| Compound | Space group | System | Theory | Remark | Result | measured |
|---|---|---|---|---|---|---|
| orthorhombic BCr | - | - | DFT-r2SCAN | - | D(E) averaged from about 0.4 eV below to about 0.4 eV above E$_{F}$ 0.625 states/eV per atom | - |
| rock-salt GaN | #225 | (001) surface, 6.3 Å film | PBEsol+D3 | doubtful: it includes the strain energy of another functional's geometry | surface formation energy 1.37 J m-2 | - |
| trigonal Fe$_{2}$MnNi$_{9}$ | #164 | (0001) surface, 6.1 Å film | MEAM (force field) | - | surface formation energy 1.82 J m-2 | - |
| rhombohedral In$_{2}$O$_{3}$ | - | (10$\bar{1}$1) surface, 9.2 Å film | HSE06@PBE | - | ionization potential 7.98 eV | In2O3 (Ia-3): ionisation energy 8.15 eV |
| orthorhombic PdSi$_{2}$Ti | #31 | - | PET-OMat-S (machine-learned potential) | - | cell volume per atom 14.5 Å^3/atom | - |
| Cd2Zn3Se4Te | Imm2 | (100) surface, 6.3 Å film | DFT-PBE | - | E$_{vac}$ − E$_{CBM}$ 3.98 eV | - |
| trigonal HgPd$_{2}$Te$_{3}$ | #164 | - | WC | - | D(E) averaged from about 0.4 eV below to about 0.4 eV above E$_{F}$ 0.320 states/eV per atom | - |
| tetragonal AuIn | #123 | (110) surface, 10.4 Å film | revPBE+D3(BJ) | - | workfunction 4.05 eV | - |
| tetragonal O$_{6}$Sr$_{2}$TiZr | #87 | (100) surface, 8.5 Å film | DFT-PBEsol | - | calculated direct band gap 2.807 eV | - |
| orthorhombic AlCu$_{2}$GaO$_{4}$ | #58 | (001) surface, 5.8 Å film | DFT-PBEsol | - | mean nearest-neighbour distance 1.829 Å; film thickness t from the outermost nuclear positions 4.529 Å; shortest interatomic distance d$_{min}$ 1.765 Å | - |
| cubic Cs$_{2}$I$_{6}$Zr | #225 | (111) surface, 20.0 Å film | DFT (LDA) | - | E$_{vac}$ − E$_{CBM}$ 4.04 eV | - |
| orthorhombic AlB$_{2}$P$_{3}$ | #36 | (110) surface, 10.3 Å film | DFT-PBE | - | mean nearest-neighbour distance 2.019 Å; film thickness t from the outermost nuclear positions 8.625 Å; shortest interatomic distance d$_{min}$ 1.897 Å | - |
| tetragonal Al$_{2}$AsP | #115 | - | DFT-PBE | - | calculated density 2.996 g/cm^3; mean nearest-neighbour distance 2.418 Å; average distance d$_{avg}$ from As to the 4 nearest atoms 2.462 Å; average distance d$_{avg}$ from P to the 4 nearest atoms 2.403 Å | - |
| rhombohedral Ge$_{2}$Si$_{3}$ | #166 | - | DFT-PBEsol | - | a-axis lattice constant 3.903 Å; unit-cell edge length c 47.75 Å | - |
| Ge2TeSe | - | sheet | revPBE | doubtful: it includes the strain energy of another functional's geometry | E$_{f}$ -0.13 eV/atom | - |
| rhombohedral O$_{3}$SiZn | #155 | neutral Si monovacancy, 40-atom cell, from the pure elements | DFT-PBEsol | - | formation enthalpy 11.29 eV | - |
| hexagonal C$_{2}$SiTi | #186 | (11$\bar{2}$0) surface, 6.4 Å film | PET-OMAD-S (machine-learned potential) | - | surface formation energy 1.92 J m-2 | - |
| anatase (O$_{2}$Ti) | - | (110) surface, 6.7 Å film | DFT-PBEsol | - | surface formation energy 1.39 J m-2 | O2Ti (anatase, I41/amd): mean surface energy 0.74 J/m² (anhydrous surface) |
| trigonal HfS$_{4}$Sn | #156 | neutral S monovacancy (site 3 of 4), 24-atom cell, from the pure elements | DFT (LDA) | doubtful: it includes the strain energy of another functional's geometry | formation enthalpy 4.44 eV | - |
| cubic O$_{6}$Sr$_{2}$TaTi | #225 | - | DFT-PBE | - | D(E) averaged from about 0.4 eV below to about 0.4 eV above E$_{F}$ 0.222 states/eV per atom | - |
| PSnSr | - | (100) slab, about 9 Å thick (on the ordered crystal's own axes), with Sb for the outermost Sn | DFT-PBEsol | - | D(E) averaged from about 0.2 eV below to about 0.2 eV above E$_{F}$ 0.448 states/eV per atom | - |
| wurtzite MgO | - | (10$\bar{1}$0) surface, 8.6 Å film | DFT-PBEsol | - | E$_{vac}$ − E$_{CBM}$ 2.63 eV | MgO (rocksalt, Fm-3m): electron affinity 0.85 eV (300 K) |
| hexagonal GaInO$_{3}$ | - | neutral antisite In on the Ga sublattice, 30-atom cell, from the pure elements | revPBE | doubtful: it includes the strain energy of another functional's geometry | formation enthalpy 1.80 eV | - |
| cubic InLaPt$_{4}$ | #216 | - | DFT-PBE | - | D(E) averaged from about 0.4 eV below to about 0.4 eV above E$_{F}$ 0.438 states/eV per atom | - |